CsCuCrTe2Se in P21/m was studied in r2SCAN+rVV10, where its mean atoms-in-molecules (AIM) basin volume for Cs equals 37.3 Å^3, its mean atoms-in-molecules (AIM) basin volume for Cu equals 14.1 Å^3, its mean atoms-in-molecules (AIM) basin volume for Cr equals 11.6 Å^3, its mean atoms-in-molecules (AIM) basin volume for Te equals 37.4 Å^3 and its mean atoms-in-molecules (AIM) basin volume for Se equals 32.2 Å^3.

Within r2SCAN+rVV10, Cs2Y2UTe6 in C2/m is found to have a mean atoms-in-molecules (AIM) basin volume for Cs of 40.4 Å^3, a mean atoms-in-molecules (AIM) basin volume for Y of 16.6 Å^3, a mean atoms-in-molecules (AIM) basin volume for U of 22.7 Å^3 and a mean atoms-in-molecules (AIM) basin volume for Te of 49.6 Å^3.

Y8RhAg2 in C2/m was studied in r2SCAN, where its mean atoms-in-molecules (AIM) basin volume for Y equals 21.7 Å^3, its mean atoms-in-molecules (AIM) basin volume for Rh equals 44.0 Å^3 and its mean atoms-in-molecules (AIM) basin volume for Ag equals 40.8 Å^3.

Y4MgAgZn2 in R-3m was studied in r2SCAN, where its mean atoms-in-molecules (AIM) basin volume for Y equals 18.7 Å^3, its mean atoms-in-molecules (AIM) basin volume for Mg equals 18.0 Å^3, its mean atoms-in-molecules (AIM) basin volume for Ag equals 32.2 Å^3 and its mean atoms-in-molecules (AIM) basin volume for Zn equals 33.5 Å^3.